Simulation summary

Calculations on Hf3Sn2O8 in P21/c with HSE06 yield a computed direct band gap of 3.20 eV and a computed E_g^SOC of 3.00 eV.
With r2SCAN, we obtain for Sm2WC2(001) surface in No. 136 a surface energy of 1.28 J/m^2.